First-principles data

Crystal & Symmetry & System & Theory & Result \\
\hline
C8H6CuN3 & No. 14 & - & HSE06 hybrid DFT & computed energy gap 2.55 eV \\
CsH2ClF8 & No. 2 & - & r2SCAN meta-GGA & number of electrons in occupied 5p states per Cs atom 6.0; VBM-referenced center of mass of the occupied Cs 5p partial DOS -4.49 eV; number of electrons in occupied 1s states per H atom 0.2; VBM-referenced center of mass of the occupied H 1s partial DOS -5.87 eV; number of electrons in occupied 3p states per Cl atom 2.5; VBM-referenced center of mass of the occupied Cl 3p partial DOS -7.84 eV \\
Cs3MnCl6 & I4/mmm & - & HSE06 hybrid DFT & computed smallest direct band-gap energy E_g,dir 2.60 eV \\
C12H12NaO12Sm & No. 20 & - & r2SCAN+rVV10 & average Bader charge of Na 0.91 e; average Bader charge of Sm 2.31 e; average Bader charge of H 0.36 e; average Bader charge of C 0.64 e; average Bader charge of O -1.27 e \\
Ga2Pd3Sc & No. 194 & - & r2SCAN meta-GGA & DOS at E_F 0.39 per eV per atom \\
Ga3AgPd4Ba2 & No. 115 & - & r2SCAN meta-GGA & mean Bader basin volume V_Bader of Ba 25.0 Å³; mean Bader basin volume V_Bader of Pd 23.0 Å³; mean Bader basin volume V_Bader of Ag 20.8 Å³; mean Bader basin volume V_Bader of Ga 17.6 Å³ \\
PuRbGeTe3 & No. 11 & - & r2SCAN+rVV10 & number of electrons in occupied 4p states per Rb atom 6.0; VBM-referenced center of mass of the occupied Rb 4p partial DOS -11.53 eV; number of electrons in occupied 6d states per Pu atom 2.1; number of electrons in occupied 5f states per Pu atom 5.4; VBM-referenced center of mass of the occupied Pu 5f partial DOS -0.73 eV; number of electrons in occupied 4s states per Ge atom 1.7 \\
CaNiRuGe2 & I-4m2 & 99Ru Mössbauer spectrum & r2SCAN meta-GGA & Ru isomer shift relative to Ru metal -0.41 mm/s; signed quadrupole coupling constant (QCC) of Ru -0.19 mm/s; electric field gradient V_zz at Ru -2.49 ×10²¹ V/m²; η of the EFG at Ru 0.00 \\
Cu2Pd3Mn2 & No. 12 & - & r2SCAN meta-GGA & number of electrons in occupied 3d states per Mn atom 5.4; band center ε_3d − E_F of occupied Mn states -3.36 eV; number of electrons in occupied 4d states per Pd atom 9.4; band center ε_4d − E_F of occupied Pd states -3.20 eV; number of electrons in occupied 3d states per Cu atom 9.8; band center ε_3d − E_F of occupied Cu states -2.68 eV \\
Bi3Zr & No. 63 & - & r2SCAN+rVV10 & electric field gradient V_zz at Zr 3.48 ×10²¹ V/m²; η of the EFG at Zr 0.37; abs(C_Q) for Zr 14.8 MHz; highest ν_NQR(Zr) 4.33 MHz \\
Pt7Pd2Ca2Sr & No. 166 & - & r2SCAN meta-GGA & ε″ (interband, 3 eV) 9.4; ε″ (interband, 5 eV) 4.9 \\
CoNb5 & No. 65 & - & r2SCAN meta-GGA & Drude plasma energy ħΩ_p 5.74 eV; root-mean-square Fermi velocity 4.91 ×10⁵ m/s; interconnect figure of merit ρλ 7.99 ×10⁻¹⁶ Ω m²; minimum unscreened plasma frequency 5.23 eV; Drude plasma energy (maximum over directions) 6.50 eV; ρλ along the most favorable axis 6.32 ×10⁻¹⁶ Ω m² \\
SnMgAcBr & No. 166 & - & r2SCAN+rVV10 & hole eff. mass (ab plane) 0.91 m_0; m_h* (∥ c) 3.6 m_0 \\
Ba2Au4In3Ge & P-4m2 & - & r2SCAN meta-GGA & electric field gradient V_zz at Ba -1.35 ×10²¹ V/m²; η of the EFG at Ba 0.76; abs(C_Q) for Ba 7.73 MHz; highest ν_NQR(Ba) 4.22 MHz; electric field gradient V_zz at Ge -6.32 ×10²¹ V/m²; η of the EFG at Ge 0.00 \\
PbNaRb2Cl5 & No. 36 & - & r2SCAN+rVV10 & number of electrons in occupied 4p states per Rb atom 6.0; VBM-referenced center of mass of the occupied Rb 4p partial DOS -8.72 eV; number of electrons in occupied 6s states per Pb atom 2.0; VBM-referenced center of mass of the occupied Pb 6s partial DOS -5.79 eV; number of electrons in occupied 6p states per Pb atom 1.3; number of electrons in occupied 3p states per Cl atom 5.7 \\
AmCs2O2F4 & No. 12 & - & r2SCAN meta-GGA & number of electrons in occupied 2p states per O atom 4.2; VBM-referenced center of mass of the occupied O 2p partial DOS -2.85 eV; number of electrons in occupied 2p states per F atom 5.6; VBM-referenced center of mass of the occupied F 2p partial DOS -2.07 eV \\